Computed values

Within ωB97M-V//r2SCAN+rVV10, the reaction Zr(CH3)2* + 2 F* → ZrF2(CH3)2(g) at the added Zr atom (originally bonded to 6 F) on β-ZrF4(100) with one additional formula unit of ZrF4 (1.54 nm² surface cell) (remark: not checked against measurements) is found to have a desorption energy of the etch product of 2.08 eV. The reaction Hf(en)* + 4 Cl* → Hf vacancy + HfCl4(en)(g) (en = ethylenediamine) at a top Hf atom (originally bonded to 4 O and 3 Cl) on Cl-terminated m-HfO2(-111) (9.2 Cl nm⁻²) (1.31 nm² surface cell) was studied in ωB97M-V//r2SCAN+rVV10 (remark: not checked against measurements; includes the strain of a crowded layer; may include a rearrangement of the surface), where its desorption energy of the etch product equals 1.94 eV. Within RPBE//r2SCAN+rVV10, the reaction Ni(PEt3)* + 2 Cl* → Ni vacancy + NiCl2(PEt3)(g) at a top Ni atom (originally bonded to 5 Cl) on NiCl2(10-14) (1.44 nm² surface cell) (remark: not checked against measurements; a structure isn't fully relaxed; another spin state is close in energy) is found to have a desorption energy of the etch product of 0.64 eV. Within rev-vdW-DF2//r2SCAN+rVV10, the reaction Ga* + 3 F* → GaF3(g) at the added Ga atom (originally bonded to 6 F) on GaF3(01-12) + 1 GaF3 unit (2.01 nm² surface cell) (remark: not checked against measurements) is found to have a desorption energy of the etch product of 2.16 eV.